First-principles data

- CaSeO3 in P21/c, +1.5% biaxial strain in the (010) plane, other dimensions held: r2SCAN meta-GGA electron effective mass 1.34 m₀